DFT results

r2SCAN+rVV10 predicts that Cs2KNbTe4 in I-42m has a calculated least direct gap with spin-orbit coupling of 1.24 eV.
HSE06 gives Ca2EuAsCl3 in P4/mmm a calculated least direct gap of 1.34 eV.
r2SCAN gives La2RhGe2 in C2/m a field gradient Vzz (Rh) of 6.76 ×10²¹ V/m² and a field gradient's asymmetry (Rh) of 0.13.
r2SCAN+rVV10 gives KLiZrCl6 in P-31c a formation energy of -2.22 eV per atom.
r2SCAN gives Rb2SbBrCl6 in P-1 a r2SCAN gap without the coupling of 0.94 eV.
r2SCAN predicts that Na2CeS3 in C2/m has an electrons per atom (filled shells, Ce 5d) of 2.2, an electrons per atom (filled shells, Ce 4f) of 1.0, a band centre from the valence band top (filled shells, Ce 4f) of -0.41 eV, an electrons per atom (filled shells, S 3p) of 4.8 and a band centre from the valence band top (filled shells, S 3p) of -1.01 eV.
r2SCAN gives Ba2Pd6ZnAs in C2/m a permittivity at 633 nm (ε1) of 5.8 and a permittivity at 633 nm (ε2) of 18.
r2SCAN+rVV10 predicts that Rb3Pr2AcTe6 in C2/m has a formation energy of -1.70 eV per atom.
r2SCAN+rVV10 gives BaSb2 in P21/m (remark: metallic, and in good metals electrons carry most of the heat) a bulk over shear modulus of 1.84, a longitudinal sound speed of 3.14 km/s, a transverse sound speed of 1.76 km/s, a mean sound speed of 1.96 km/s, a Debye temperature of 178 K and a minimum lattice thermal conductivity of 0.34 W/(m K).
r2SCAN predicts that Ti4Mo3Ga in Pmmm has a resistivity times mean free path along worst axis of 21.8 ×10⁻¹⁶ Ω m².
r2SCAN gives Sc2In2S in R-3m a states at the Fermi level of 0.56 per eV per atom.
r2SCAN+rVV10 predicts that Tl2SrThCl8 in Pmmm has a mean electron effective mass of 11.00 electron masses.